Calculated properties

| compound | space group | functional | remark | highest-frequency Γ mode without LO–TO splitting [cm⁻¹] |
|---|---|---|---|---|
| defect antifluorite Li6CoO4 | - | r²SCAN+U | without LO-TO splitting | 696 |
| ScAl7N8 | Cm | DFT-r2SCAN | without LO-TO splitting | 765 |
| YFeF5 | C2/c, monoclinic | r²SCAN+U | without LO-TO splitting | 542 |
| AlAs3O9 | Cc, monoclinic | DFT-r2SCAN | without LO-TO splitting | 1040 |
| LiTlO2 | I41/amd | DFT-r2SCAN | without LO-TO splitting | 455 |
| Cu3PSe2S2 | Pmn21 | DFT-r2SCAN | without LO-TO splitting | 427 |
| Ca2HfVO6 | P21/c, monoclinic | r²SCAN+U | without LO-TO splitting | 803 |
| Rb2PtAs2 | Cmcm, orthorhombic | r²SCAN+rVV10 | without LO-TO splitting | 292 |